DFT results

- Pb2Sn2Se3Te [Pmmm], neutral tellurium vacancy (V_Te), cell size N_atoms = 32: DFT-PBEsol calculated HOMO-LUMO gap 0.000 eV